* GaAl5N6 [No. 156], V_{Ga} (q = 0), 48-atom cell, μ_i = μ_i(pure element): MACE-MPA-0 (machine-learned potential) formation energy 6.27 eV
* MgZnGe2O6 [R3], neutral Mg interstitial, 40-atom cell: DFT-PBEsol max. displacement of host atoms 0.468 angstrom
* ScGaAl2N4 [No. 6], biaxially strained by +3% in the (010) plane ({11-20} in parent hexagonal indices): DFT-HSE06 computed largest E_g near the Fermi energy 4.037 eV, computed electronic gap between occupied and empty levels 4.037 eV
* HfSSe [No. 156], ultrathin sheet, 3-layer slab: PET-OMAD-S+D3(BJ) (machine-learned potential) cleavage energy E_cl 0.71 J/m^2
* ordered K0.5Rb0.5Au [No. 225], V_{Au} (q = 0), 32-atom supercell: PBE0 (remark: doubtful: the step to a band edge, which was taken from another method's bands, may not hold here) computed largest E_g near the Fermi energy 0.298 eV, computed electronic gap between occupied and empty levels 0.131 eV
* TaW3Ag [Cm], (010) surface, 9.1 Å film: DFT-PBE work function φ 4.84 eV
* ScTaGe4 [F222]: DFT-PBEsol mean atomic volume 16.5 Å3/atom
* HfZrS2Se2 [No. 12], ultrathin sheet, 1-layer-thick film: PBE+D3(BJ) computed minimum direct energy gap 0.560 eV
* Zr3Sn3N8 [No. 166], C_{N} (next to 3 Sn and 1 Zr), 1 in every 16 substituted: DFT-PBE lattice parameter a 6.466 angstrom, lattice parameter c 16.11 angstrom, ⟨d_NN⟩ (dopant site, 4-fold coordination) 2.232 angstrom, ΔV_atom/V_atom 0.916 %
* MgZn4S5 [R3m], (11-20) surface, 5.8 Å film: r2SCAN+rVV10 ionization energy 6.35 eV
* RuIrCo3(110) surface [No. 107], slab thickness = 5.5 Å: DFT-r2SCAN (remark: doubtful: it includes the strain energy of another functional's geometry) γ_surf 2.71 J/m^2
* ScSbSeTe2 [No. 160], ultrathin sheet, 3-layer slab: r2SCAN+D3(BJ) (remark: doubtful) EA 4.04 eV
* Au3AgIn [P3m1], (11-20) surface, 9.2 Å film: DFT (LDA) (remark: doubtful: it includes the strain energy of another functional's geometry) γ_surf 1.07 J/m^2
* Nb6Fe7 [No. 166]: DFT-PBEsol mean atomic volume 13.5 Å3/atom
* IrS2 [Pa-3], (001) surface, 5.7 Å film: DFT-PBE (remark: doubtful: it includes the strain energy of another functional's geometry) γ_surf 0.71 J/m^2
* Cu [Fm-3m], (110) surface, 6.3 Å film: PET-OMat-S (machine-learned potential) γ_surf 1.71 J/m^2 [lab value: Cu (Fm-3m): mean surface energy 1.65 J/m² (solid-vapour)]